First-principles data

gaseous MnCp(CO)2(PF3), name: dicarbonyl(cyclopentadienyl)(trifluorophosphine)manganese | ωB97M-V without VV10//ωB97X-D3(BJ) (remark: not checked against measurements) | mean static electronic polarizability 18.9 Å³